First-principles data

PBE+D4 predicts that Mg7Li (P-6m2) has a volume of 22.1 Å³/atom. MACE-MPA-0 (machine-learned potential) predicts that orthorhombic AlSnGe₂ (Pmm2) has a volume of 21.3 Å³/atom.